Calculated properties

A neutral tellurium monovacancy in La1 Sb1 Sr3 Te3 (space group No. 123) was studied in r2SCAN+rVV10, where its ΔM_tot per vacancy equals 1.01 μB.
Within DFT (r2SCAN), a neutral oxygen monovacancy in O9 Os2 Rb2 (space group No. 2) is found to have a ΔM_tot per vacancy of 1.99 μB.
A neutral Mg vacancy in Ag4Mg8ZnAl3Te16 (space group Pm) was studied in DFT (r2SCAN), where its ΔM_tot per vacancy equals 0.79 μB.
A neutral nitrogen monovacancy in Li4 Mg1 N6 Zr3 (space group No. 8) was studied in DFT (r2SCAN), where its ΔM_tot per vacancy equals 0.00 μB.
Within r2SCAN+rVV10, a neutral selenium monovacancy in In2 Se1 (space group No. 164) is found to have a ΔM_tot per vacancy of 0.00 μB.
Within DFT (r2SCAN), a neutral aluminum monovacancy in Al1 Mn1 Si1 (space group No. 107) is found to have a ΔM_tot per vacancy of 3 μB.
Within DFT (r2SCAN), a neutral S vacancy in NaCa3SiS3 (space group I-43m) is found to have a ΔM_tot per vacancy of 0.00 μB.
Within DFT (r2SCAN), a neutral zinc monovacancy in Mg1 Te2 Zn1 (space group No. 122) is found to have a ΔM_tot per vacancy of 1.98 μB.
Within DFT (r2SCAN), a neutral gallium monovacancy in Ga1 N4 Zr4 (space group No. 160) is found to have a ΔM_tot per vacancy of 0.66 μB.
Within r2SCAN+rVV10, a neutral thallium monovacancy in Br4 Li1 Tl1 (space group No. 14) is found to have a ΔM_tot per vacancy of 1 μB.
Within DFT (r2SCAN), a neutral oxygen monovacancy in Al1 Li1 O6 Ti2 (space group No. 146) is found to have a ΔM_tot per vacancy of 0.00 μB.
Within DFT (r2SCAN), a neutral N vacancy in Y2Hf3N6 (space group C2/m) is found to have a ΔM_tot per vacancy of 0.00 μB.
A neutral Se vacancy in 2H-MoSe2 (space group P63/mmc) was studied in DFT (r2SCAN), where its ΔM_tot per vacancy equals 0.00 μB.
A neutral oxygen monovacancy in B2 Ni1 O6 Zr1 (space group No. 148) was studied in r2SCAN+U, where its ΔM_tot per vacancy equals 0.00 μB.
A neutral O vacancy in Li3Mn2TaO6 (space group Fddd) was studied in r2SCAN+U, where its ΔM_tot per vacancy equals 0.00 μB.
A neutral manganese monovacancy in Mn1 Se3 V2 (space group No. 194) was studied in DFT (r2SCAN), where its ΔM_tot per vacancy equals 5.04 μB.